First-principles data

hydroxylated wurtzite ZnO(0001), OH_br density = 5.6 nm⁻² (br = bridging), reaction OH* + H2S → SH* + H2O (surface group's replacement), surface cell area 1.08 nm²
functional: r2SCAN+rVV10
remark: the polar slab has an unscreened field; the saddle covers only a later part of the step
Bader charge of the reacting S atom at the transition state: -0.51 e